Simulation summary

Within r2SCAN, Ge$_{8}$S$_{3}$Te$_{5}$ (No. 6) is found to have a calculated energy of the lowest unoccupied state relative to the highest occupied state of 0.000 eV.